First-principles data

Q: What does HSEsol give for a sheet of HfTeS?
A: The electron affinity (EA) is 4.78 eV.

Task: estimate the PBEsol result for the (11-20) face of ordered InP0.5Sb0.5 [R3m] (6.5-Å-thick slab).
Answer: electron affinity (EA) 4.60 eV